Calculated properties

## interstitial O near the interface of amorphous SiO2 on amorphous InGaZnO4, 1.2 Å into the amorphous InGaZnO4 from interface 1, bonded to 1 In + 1 O at charge +2, bonded to 2 Ga + 1 In at charge -2
TASK results
remark: one site in one model; the glass itself may hold the carrier; includes a wider rearrangement of the stack; not converged with the cell's size; the same calculation in HSE06 missed its lab check
trap energy ET − EV for the +2/+1 transition, with respect to the a-InGaZnO₄ valence band: 0.29 eV